The reaction Ru(dmbd)(CO)2* + H2 → Ru(dmbd)(CO)2(H2) (which leaves the surface) on amorphous MoO3 with 4.1 OH per nm² (a model of molybdenum's native oxide), carrying the product of Ru(dmbd)(CO)3 → Ru(dmbd)(CO)2* + CO (1.46 nm² cell, gas at 10 Pa) was studied in transition-state theory on r²SCAN+rVV10 (remark: not checked against measurements; a lower path may exist; a spin crossing wasn't calculated; no saddle was found; one patch of a glass that a learned potential made; the precursor's own reaction is doubtful), where its log10 of the reactive sticking coefficient at 250 °C equals -9.8.

Within transition-state theory on rev-vdW-DF2//r²SCAN+rVV10, the reaction MoCl5 → MoCl4* + Cl* at a full inhibitor layer of phenol (bound by phenol → C6H5O* + ½ H2; 5.6 per nm²) on bare TiN(100) (1.78 nm² cell, gas at 10 Pa) (remark: not checked against measurements; from a constrained structure, not a true saddle; the top may be a constrained point on the way into the layer; with estimated vibrations) is found to have a log10 of the reactive sticking coefficient at 400 °C of -38.2.